Simulation summary

Crystal  Space group  Functional  me* [mₑ]
Ra3Ta2O8  R-3m, #166  r2SCAN  0.39
Cu2Co3O8  P-1, #2  r2SCAN+U  2.50
Li2AgSiF8  Cmmm, #65  r2SCAN  16.00
AcAu3Sc4O12  Im-3  r2SCAN  1.40
MnAsO4  Pnma, #62  r2SCAN+U  1.60
Sr4MgV3O12  I4/mmm, #139  r2SCAN+U  1.20
C12H11BrN2O2S  P-1, #2  r2SCAN+rVV10  8.40
Bi2GeSe4  R-3m, #166  r2SCAN+rVV10  0.20
Fr2NaMoF6  Fm-3m, #225  r2SCAN+U  0.40
CsAgH2Cl4  I222, #23  r2SCAN+rVV10  0.50
CdSnGe2Cl8  P-1  r2SCAN+rVV10  0.73
C15H13ClN2O2  P-1, #2  r2SCAN+rVV10  6.50
Sr4MnTaO8  Cmmm, #65  r2SCAN+U  1.60
NpZn3As3  R-3, #148  r2SCAN  0.39
CsBe2(HPO4)(PO4)  P-1, #2  r2SCAN  0.52
Sm6RuO12  R-3, #148  r2SCAN  6.80
CuNiF6  R-3, #148  r2SCAN+U  22.00
FeAl2O4  I41/amd, #141  r2SCAN+U  1.10
Ta3O6N  Cm, #8  r2SCAN  0.90
SbSCl9  R-3m, #166  r2SCAN+rVV10  4.10
CH7N5O3  P-1, #2  r2SCAN+rVV10  5.50
BaBiBS4  C2/m, #12  r2SCAN  0.61
C10H16B2Cl6P2  Cmc21  r2SCAN+rVV10  4.10
PtSeS  P21/m, #11  r2SCAN+rVV10  0.29
AgPO3  P21/c, #14  r2SCAN  0.57
α-CrPO4-type SrCo2Fe(PO4)3  -  r2SCAN+U  39.00
SrMg3Br8  R-3m, #166  r2SCAN+rVV10  0.33
Cs3Sr2Br7  I4/mmm  r2SCAN+rVV10  0.39
C5H9NO  P21/c  r2SCAN+rVV10  2.80
cotunnite (PbCl2)  Pnma  r2SCAN+rVV10  0.75
LiAu3ZrTe4  P-43m, #215  r2SCAN+rVV10  0.21
Cs4FeSe4  P42/nmc  r2SCAN+rVV10  3.10